compound & symmetry & case & theory & calculated E_gap [eV] \\
\hline
(110) Rb2CaBr4 surface & C2/m & 8.2 Å film & DFT (PBEsol) & 4.2 \\